First-principles data

rMS-RPBEl predicts that Ta-site Sb (site 4 of 4) in a sheet of Se10 Ta4 W1 (1 out of 8) has an average DOS within approximately ±0.4 eV of the Fermi level of 0.423 states/eV per atom. HSE predicts that Al3 Fe1 Si2 (I4cm, #108) has an average DOS within approximately ±0.4 eV of the Fermi level of 0.176 states/eV per atom. LDA predicts that Co1 Nb1 Ta1 (Fmmm, #69) has an average DOS within approximately ±0.4 eV of the Fermi level of 0.985 states/eV per atom. PBEsol+SOC predicts that Ir-site In in Al3 Ir1 (P6₃/mmc, #194) (doped with 25% indium) has an average DOS within approximately ±0.4 eV of the Fermi level of 0.228 states/eV per atom. MS0 gives Al1 Fe1 Hf1 Pd1 (I4̄m2, #119) an average DOS within approximately ±0.4 eV of the Fermi level of 0.415 states/eV per atom and a largest atomic spin magnetic moment of 1.377 μB. GGA-PBEsol predicts that a neutral Pt-on-Rh antisite defect in Pt1 Rh2 Y5 (Fmmm, #69) (supercell size: 32 atoms) has an average DOS within approximately ±0.4 eV of the Fermi level of 0.855 states/eV per atom. HISS gives a neutral N-site vacancy (site 3 of 3) in C2 Hf3 N3 Zr2 (I4mm, #107) (supercell size: 50 atoms) an average DOS within approximately ±0.4 eV of the Fermi level of 0.210 states/eV per atom. LDA predicts that a neutral Au vacancy (site 1 of 5) in Sr4Au5Ge3 (Cm) (36-atom cell) (remark: doubtful: the average over energy may be far from the value at the Fermi level itself, and can even change the other way) has an average DOS within approximately ±0.4 eV of the Fermi level of 0.334 states/eV per atom.